Computed values

Task: estimate the hybrid DFT (HSE06) result for an arsenic-on-aluminum substitution (12-fold site) in ε-Fe5Al8 (substitution level 1/16).
Answer: mean density of states in a window of roughly ±0.4 eV centred on EF 0.276 states/eV per atom, spin polarisation of the electronic states near the Fermi level -9.54 %, net magnetic moment of the simulation cell (spin only) 23.4 Bohr magnetons and largest on-site spin moment 2.863 Bohr magnetons

Task: estimate the DFT (LDA) result for the (010) facet of Ga2AlB2As5 in Cm (3.7 Å thick film).
Answer: electron affinity 4.27 eV

Task: estimate the DFT (r2SCAN) result for the (001) facet of Sc3BiTe2 in I4/mmm (8.8 Å thick film).
Answer: surface energy σ 0.40 J m⁻²

Task: estimate the DFT (LDA) result for ScPdAuZn in F-43m (remark: doubtful: it includes the strain energy of another functional's geometry).
Answer: formation energy from the elements -0.69 eV atom⁻¹

Task: estimate the TM result for SrMgAg2Zn in C2.
Answer: mean density of states in a window of roughly ±0.4 eV centred on EF 0.501 states/eV per atom

Task: estimate the hybrid DFT (HSE06) result for a hafnium-on-titanium substitution in TiCoPtAl in I-4m2 (substitution level 1/8) (remark: doubtful: the average over energy may be far from the value at the Fermi level itself, and can even change the other way).
Answer: mean density of states in a window of roughly ±0.4 eV centred on EF 0.125 states/eV per atom

Task: estimate the hybrid DFT (HSE06) result for a 2D sheet of ordered W0.5Mo0.5S1.5Se0.5.
Answer: calculated band gap 2.06 eV

Q: What does DFT (LDA) give for a bromine-on-selenium substitution (4-fold site) in W4AlSe8 in F-43m (substitution level 1/16) (remark: doubtful: it includes the strain energy of another functional's geometry)?
A: The substitutional energy is 0.09 eV.

Q: What does DFT (r2SCAN) give for CaPtAl4 in P21/m?
A: The unit-cell parameter a is 4.195 Å, the b-axis length is 6.809 Å and the cell length c is 8.140 Å.

Task: estimate the r2SCAN+D3(BJ) result for Ta3WSe8 in Cm.
Answer: average layer-to-layer distance 6.438 Å

Q: What does DFT (r2SCAN) give for the (11-20) facet of Al2BPAs2 in P3m1 (3.7 Å thick film)?
A: The calculated band gap is 0.97 eV.

Q: What does DFT (r2SCAN) give for Ba2CdP2 in Ibam (remark: doubtful)?
A: The hole conductivity effective mass (directional harmonic mean) is 0.587 m_e.

Task: estimate the DD-RSH-CAM result for a silver-on-tantalum substitution in trirutile-type NiTa2O6 (12.5% Ag doping).
Answer: calculated max. energy gap near EF 2.570 eV, calculated occupied-unoccupied gap 1.818 eV, net magnetic moment of the simulation cell (spin only) 8 Bohr magnetons and largest on-site spin moment 1.850 Bohr magnetons

Q: What does DFT (PBEsol) give for a gallium-on-tin substitution (4-fold site) in BaIr2Sn2 in Cmme (substitution level 1/12)?
A: The substitutional energy is 0.06 eV.

Task: estimate the SG4 result for the (10-10) facet of La4AsTe3 in R-3m (3.8 Å thick film).
Answer: mean density of states in a window of roughly ±0.2 eV centred on EF 1.127 states/eV per atom

Q: What does mBEEF give for a beryllium-on-zinc substitution in wurtzite ZnSe in P63mc (substitution level 1/24) (remark: doubtful: it includes the strain energy of another functional's geometry)?
A: The substitutional energy is -0.10 eV.

Task: estimate the DFT (r2SCAN) result for the (11-20) surface of InAlTe2 in R3m (10.1 Å film).
Answer: ionization potential 4.86 eV

Task: estimate the DFT (LDA) result for a neutral vacant selenium site (next to 1 Al) in a sheet of InAlSe3 (45-site supercell) (remark: doubtful).
Answer: electron affinity 4.91 eV

Task: estimate the r2SCAN+SOC result for a platinum-on-rhodium substitution in Y2RhSi2 in C2/m (substitution level 1/6).
Answer: mean density of states in a window of roughly ±0.4 eV centred on EF 0.560 states/eV per atom

Q: What does r2SCAN+rVV10 give for an aluminum-on-indium substitution (next to 3 Co, 3 Cu and 3 In) in CoCuIn2 in P6/mmm (substitution level 1/18)?
A: The mean density of states in a window of roughly ±0.4 eV centred on EF is 0.363 states/eV per atom, the spin polarisation of the electronic states near the Fermi level is -27.61 %, the net magnetic moment of the simulation cell (spin only) is 12.96 Bohr magnetons and the largest on-site spin moment is 1.625 Bohr magnetons.

Q: What does TM give for Cr4Ga in I4/m?
A: The mean density of states in a window of roughly ±0.2 eV centred on EF is 0.703 states/eV per atom.

Task: estimate the rVV10 result for a neutral vacant selenium site (site 6 of 7) in ordered In0.125Ga0.875Te0.125Se0.875 in P3m1 (pure-element reservoirs, 48-atom supercell).
Answer: defect formation enthalpy ΔHf 2.78 eV

Task: estimate the DFT (r2SCAN) result for Pd5Ni3 in P4/mmm.
Answer: unit-cell parameter a 2.732 Å and cell length c 14.41 Å

Q: What does HISS give for the (11-20) surface of RbK5P2 in P3m1 (14.1 Å film)?
A: The ionization potential is 2.34 eV.

Task: estimate the DFT (r2SCAN) result for a neutral vacant gallium site (site 1 of 3) in ordered In0.25Ga0.75P0.75As0.25 in R3m (pure-element reservoirs, 32-atom supercell) (remark: doubtful).
Answer: defect formation enthalpy ΔHf 2.58 eV

Q: What does PBEsol+D3(BJ) give for the (100) facet of ordered Rb0.5Li0.5Br in P4/nmm (10.0 Å thick film)?
A: The electron affinity is 2.07 eV.

Q: What does hybrid DFT (HSE06) give for the (001) facet of SrZnCl4 in I41/a (3.6 Å thick film)?
A: The surface energy σ is 0.17 J m⁻².

Task: estimate the DFT (PBEsol) result for a (101)-cut slab of LaSc5Zn4 (≈10-Å-thick layer, indices in the ordered crystal's lattice basis).
Answer: unit-cell parameter a 3.323 Å, b-axis length 18.51 Å, average nearest-neighbor distance ⟨dNN⟩ 2.858 Å and z_max − z_min of the atomic positions 8.835 Å

Q: What does DD-RSH-CAM give for MgBe2Se3 in Cc?
A: The calculated max. energy gap near EF is 4.172 eV and the calculated occupied-unoccupied gap is 4.172 eV.

Task: estimate the DFT (PBEsol) result for a zirconium-on-lutetium substitution in LuPtAl in Pnma (substitution level 1/8).
Answer: substitutional energy 0.45 eV

Task: estimate the MEAM (force field) result for MnNi5 in Cmmm.
Answer: GH 78.49 GPa, isotropic Young's modulus in the Voigt–Reuss–Hill (VRH) scheme 205.7 GPa, Poisson's ratio νH in the Hill approximation 0.310, aggregate compressional wave velocity VP 5.752 km s⁻¹, speed of sound (shear waves, polycrystal) 3.015 km s⁻¹ and Debye characteristic temperature from elastic data 449.2 K

Q: What does hybrid DFT (HSE06) give for a neutral palladium antisite on the platinum site in PtPd4Cu3 in Pmma (32-site supercell)?
A: The mean density of states in a window of roughly ±0.4 eV centred on EF is 0.455 states/eV per atom.